Calculated properties

According to RPBE//rev-vdW-DF2, CH₃N(CH)CH₂ on the Al/Ir-terminated (110) surface of IrAl (remark: the same calculation in rev-vdW-DF2 missed its lab check) has a formation energy referenced to gas-phase CH₄, NH₃ and H₂ of 3.64 eV.
According to harmonic transition-state theory on optB88-vdW//rev-vdW-DF2, SiBrN(CH₃)₂(ads) → SiN(CH₃)₂(ads) + Br(ads) on Si-terminated C54-phase TiSi₂(111) (remark: the same calculation in rev-vdW-DF2 missed its lab check on barriers) has a log10 of the forward rate coefficient in s⁻¹ at 200 °C of 8.8, a log10 of the forward rate coefficient in s⁻¹ at 300 °C of 9.7, a log10 of the forward rate coefficient in s⁻¹ at 400 °C of 10.3 and a lg(k_rev/s⁻¹) at 300 °C, site-normalised, unit coverages of 11.0.
At the r2SCAN+rVV10 level, the 180° domain wall on (31-40) in wurtzite GaN (an IDB* with a kink every 3½ cells, whose step moves those kinks, at -4% biaxial strain across the polar axis) (remark: not checked against measurements; small changes of the gap are unreliable) shows a calculated band gap (of a single domain, on the supercell's k-mesh) of 2.43 eV, a calculated band gap (with the walls, on the supercell's k-mesh) of 2.53 eV, a valence band edge relative to the single-domain value of -0.02 eV and a conduction band edge relative to a single domain's of 0.08 eV.
At the HSE06 on r2SCAN geometries level, an In atom (bonded to 5 O; 3.29 Å from the defect) at an O vacancy holding one H (charge +1; as H on metal; the missing O was bonded to 2 In and 1 Ga; nearest metals In at 2.0 Å, In at 2.2 Å, Ga at 2.9 Å, In at 3.3 Å and In at 3.9 Å) in amorphous In-Ga-Zn oxide (In:Ga:Zn = 4:1:1) (remark: such values missed their lab check, which had only other elements; a learned potential made the glass; includes a lasting rearrangement of the glass) shows a ¹¹⁵In NQCC (C_Q) of 125 MHz.
At the rev-vdW-DF2 level, Sb occupying a single Ru vacancy in CsCl-type RuSi, 0.2 Å below the mixed Ru–Si termination of the (110) surface (antimony relaxes away from the ideal site) (remark: metastable, as the impurity lies lower away from the site) shows a vertical position of Sb above the clean surface's outermost atoms of 1.70 Å, a Sb displacement from the ideal lattice site of 2.10 Å, a nearest-neighbor Sb–Ru distance of 2.67 Å, a nearest-neighbor Sb–Si distance of 2.75 Å, a Bader effective charge of Sb of 0.14 e and a maximum host-atom displacement of 0.19 Å.
At the CCSD(T)//ωB97X-D3(BJ) level, the reaction GeH₂(OH)(g) + e⁻ → GeH(OH)⁺(g) + H(g) + 2e⁻ (remark: not checked against measurements) shows a thermochemical threshold at 0 K of 10.88 eV.
According to ωB97M-V//ωB97X-D3(BJ), the gas-phase ion-pair formation e⁻ + SbCl5 → SbCl4⁺ + Cl⁻ + e⁻ (remark: not checked against measurements) has a thermochemical threshold at 0 K of 7.00 eV.
According to ωB97X-D3(BJ), the reactant complex (RC) for the ligand-exchange reaction MoO₂F₂ + AlH(CH₃)₂ → MoH(O)₂F + Al(CH₃)₂F in the gas phase (singlet state) has an entropy with respect to the infinitely separated reactants (298 K, 1 bar) of -171.7 J/(mol K), a Mo–Al bond length (additional bond between the reactants) of 2.82 Å, a Mayer bond order for the additional inter-reactant Mo-Al bond of 0.22, an O–Al bond length (additional bond between the reactants) of 1.83 Å, a Mayer bond order for the additional inter-reactant O-Al bond of 0.68 and a Hirshfeld partial charge summed over the first reactant's atoms of -0.10 e.
According to B2GP-PLYP-D3(BJ)//ωB97X-D3(BJ), the process e⁻ + CH₂SH → CH₂⁻ + SH (DEA, gas phase) (parent molecule: sulfanylmethyl radical) (remark: not checked against measurements) has a thermochemical threshold at 0 K of 3.20 eV.
At the LAK on r2SCAN geometries level, an O atom (neighbours Ga at 1.85 Å (which has 4 O), Ga at 1.89 Å (4 O), In at 2.40 Å (6 O); 2.05 Å from the defect) at an O vacancy (charge +1; the missing O was bonded to 1 In, 1 Ga and 1 Zn; nearest metals Zn at 1.7 Å, Ga at 2.0 Å, In at 2.2 Å, Ga at 2.8 Å and Zn at 3.5 Å) in a-InGaZnO (In:Ga:Zn = 2:1:1) (remark: not checked against measurements; a learned potential made the glass; it may ionize in a larger cell; this form is never the stable one in HSE06) shows a one-third of the trace of the ¹⁷O hyperfine tensor of -41.3 MHz, a ¹⁷O HFC tensor principal value of least magnitude of -32.6 MHz, a principal value of A(¹⁷O) with the second-largest magnitude of -32.7 MHz and a largest-magnitude principal component of the oxygen-17 hyperfine interaction of -58.6 MHz.
According to rev-vdW-DF2, O(ads) on Ru(10-15) predosed with O to 5.9 atoms per nm² (surface cell area 1.69 nm²) (remark: the search may have missed a lower arrangement of the layer) has a shortest O-Ru distance (adsorbate O, surface Ru) of 1.99 Å.
According to HSE06 on r2SCAN geometries, an O atom (bonded to 4 In; 3.81 Å from the defect) at interstitial H (charge -1; as a hydroxyl; nearest metals In at 2.7 Å, In at 2.8 Å, In at 2.8 Å, In at 2.8 Å and In at 2.9 Å) in amorphous indium zinc oxide with an atomic In:Zn ratio of 5:1 (remark: such values missed their lab check; a learned potential made the glass; metals trap two of the electrons, and in HSE06 such forms are almost never as stable as charge +1; includes a lasting rearrangement of the glass) has a ¹⁷O C_Q of -2.03 MHz.